RPBE//r2SCAN+rVV10 predicts that a neutral As atom on Si's site in Cl-terminated Si(001)-(2×1) (2.36 nm² surface cell) (remark: r2SCAN+rVV10 missed its lab check) has a segregation energy from the ninth atomic layer to the top atomic layer (negative if favourable) of 0.66 eV, a segregation energy from the ninth atomic layer to the second atomic layer (negative if favourable) of -0.03 eV, a segregation energy from the ninth atomic layer to the third atomic layer (between the dimer rows) (negative if favourable) of 0.09 eV, a segregation energy from the ninth atomic layer to the third atomic layer (under a dimer row) (negative if favourable) of 0.02 eV, a segregation energy from the ninth atomic layer to the fourth atomic layer (between the dimer rows) (negative if favourable) of 0.03 eV and a segregation energy from the ninth atomic layer to the fourth atomic layer (under a dimer row) (negative if favourable) of -0.02 eV. HSE06-D3(BJ)//r2SCAN+rVV10 gives a neutral B atom on Ge's site in clean Ge(001)-2×1, strained by −3.0% in its plane (1.20 nm² cell) (remark: r2SCAN+rVV10 missed its lab check) a segregation energy from the ninth atomic layer to the top atomic layer (negative if favourable) of 0.63 eV, a segregation energy from the ninth atomic layer to the second atomic layer (negative if favourable) of 0.32 eV, a segregation energy from the ninth atomic layer to the third atomic layer (between the dimer rows) (negative if favourable) of 0.26 eV, a segregation energy from the ninth atomic layer to the third atomic layer (under a dimer row) (negative if favourable) of 0.06 eV, a segregation energy from the ninth atomic layer to the fourth atomic layer (between the dimer rows) (negative if favourable) of 0.19 eV and a segregation energy from the ninth atomic layer to the fourth atomic layer (under a dimer row) (negative if favourable) of -0.19 eV. rev-vdW-DF2//r2SCAN+rVV10 predicts that a neutral Sn atom on Si's site in clean Si(001)-2×1 (2.36 nm² cell) (remark: r2SCAN+rVV10 missed its lab check) has a segregation energy from the ninth atomic layer to the top atomic layer (negative if favourable) of -1.08 eV, a segregation energy from the ninth atomic layer to the second atomic layer (negative if favourable) of -0.34 eV, a segregation energy from the ninth atomic layer to the third atomic layer (between the dimer rows) (negative if favourable) of -0.33 eV, a segregation energy from the ninth atomic layer to the third atomic layer (under a dimer row) (negative if favourable) of -0.15 eV, a segregation energy from the ninth atomic layer to the fourth atomic layer (between the dimer rows) (negative if favourable) of -0.24 eV and a segregation energy from the ninth atomic layer to the fourth atomic layer (under a dimer row) (negative if favourable) of 0.10 eV. r2SCAN+rVV10 predicts that a neutral Ge atom on Si's site in Br-terminated Si(001)-(2×1) (2.36 nm² surface cell) (remark: this method missed its lab check) has a segregation energy from the ninth atomic layer to the top atomic layer (negative if favourable) of 0.20 eV, a segregation energy from the ninth atomic layer to the second atomic layer (negative if favourable) of -0.03 eV, a segregation energy from the ninth atomic layer to the third atomic layer (between the dimer rows) (negative if favourable) of -0.02 eV, a segregation energy from the ninth atomic layer to the third atomic layer (under a dimer row) (negative if favourable) of 0.02 eV, a segregation energy from the ninth atomic layer to the fourth atomic layer (between the dimer rows) (negative if favourable) of -0.03 eV and a segregation energy from the ninth atomic layer to the fourth atomic layer (under a dimer row) (negative if favourable) of 0.03 eV. rev-vdW-DF2//r2SCAN+rVV10 predicts that a neutral Sb atom on Si's site in clean Si(001)-2×1, strained by −1.5% in its plane (2.29 nm² cell) (remark: r2SCAN+rVV10 missed its lab check; may include the trapping of the dopant's carrier) has a segregation energy from the ninth atomic layer to the top atomic layer (negative if favourable) of -1.65 eV, a segregation energy from the ninth atomic layer to the second atomic layer (negative if favourable) of -0.43 eV, a segregation energy from the ninth atomic layer to the third atomic layer (between the dimer rows) (negative if favourable) of -0.32 eV, a segregation energy from the ninth atomic layer to the third atomic layer (under a dimer row) (negative if favourable) of -0.18 eV, a segregation energy from the ninth atomic layer to the fourth atomic layer (between the dimer rows) (negative if favourable) of -0.30 eV and a segregation energy from the ninth atomic layer to the fourth atomic layer (under a dimer row) (negative if favourable) of -0.18 eV. HSE06-D3(BJ)//r2SCAN+rVV10 gives a neutral P atom on Si's site in 2×1 reconstruction of the clean Si(001) surface (2.36 nm² surface cell) (remark: r2SCAN+rVV10 missed its lab check; its electronic state is in doubt) a segregation energy from the ninth atomic layer to the top atomic layer (negative if favourable) of -1.13 eV, a segregation energy from the ninth atomic layer to the second atomic layer (negative if favourable) of -0.39 eV, a segregation energy from the ninth atomic layer to the third atomic layer (between the dimer rows) (negative if favourable) of 0.01 eV, a segregation energy from the ninth atomic layer to the third atomic layer (under a dimer row) (negative if favourable) of -0.52 eV, a segregation energy from the ninth atomic layer to the fourth atomic layer (between the dimer rows) (negative if favourable) of -0.05 eV and a segregation energy from the ninth atomic layer to the fourth atomic layer (under a dimer row) (negative if favourable) of -0.56 eV. rev-vdW-DF2//r2SCAN+rVV10 gives a neutral C atom on Si's site in H-covered Si(001)-2×1, strained by +3.0% in its plane (2.51 nm² cell) (remark: r2SCAN+rVV10 missed its lab check) a segregation energy from the ninth atomic layer to the top atomic layer (negative if favourable) of -0.99 eV, a segregation energy from the ninth atomic layer to the second atomic layer (negative if favourable) of -0.39 eV, a segregation energy from the ninth atomic layer to the third atomic layer (between the dimer rows) (negative if favourable) of 0.50 eV, a segregation energy from the ninth atomic layer to the third atomic layer (under a dimer row) (negative if favourable) of -0.60 eV, a segregation energy from the ninth atomic layer to the fourth atomic layer (between the dimer rows) (negative if favourable) of 0.29 eV and a segregation energy from the ninth atomic layer to the fourth atomic layer (under a dimer row) (negative if favourable) of -0.42 eV. RPBE//r2SCAN+rVV10 predicts that a neutral Ga atom on Si's site in clean Si(001)-2×1 (2.36 nm² cell) (remark: r2SCAN+rVV10 missed its lab check; may include the trapping of the dopant's carrier) has a segregation energy from the ninth atomic layer to the top atomic layer (negative if favourable) of -1.10 eV, a segregation energy from the ninth atomic layer to the second atomic layer (negative if favourable) of -0.47 eV, a segregation energy from the ninth atomic layer to the third atomic layer (between the dimer rows) (negative if favourable) of -0.32 eV, a segregation energy from the ninth atomic layer to the third atomic layer (under a dimer row) (negative if favourable) of -0.51 eV, a segregation energy from the ninth atomic layer to the fourth atomic layer (between the dimer rows) (negative if favourable) of -0.17 eV and a segregation energy from the ninth atomic layer to the sixth atomic layer (negative if favourable) of 0.00 eV. r2SCAN+rVV10 predicts that a neutral N atom on Si's site in H-terminated Si(001)-(2×1) (2.36 nm² supercell) (remark: this method missed its lab check; includes a rearrangement of the surface) has a segregation energy from the ninth atomic layer to the top atomic layer (negative if favourable) of -0.78 eV, a segregation energy from the ninth atomic layer to the third atomic layer (between the dimer rows) (negative if favourable) of 0.28 eV, a segregation energy from the ninth atomic layer to the third atomic layer (under a dimer row) (negative if favourable) of -0.60 eV, a segregation energy from the ninth atomic layer to the fourth atomic layer (between the dimer rows) (negative if favourable) of 0.19 eV, a segregation energy from the ninth atomic layer to the fourth atomic layer (under a dimer row) (negative if favourable) of -0.26 eV and a segregation energy from the ninth atomic layer to the sixth atomic layer (negative if favourable) of 0.02 eV.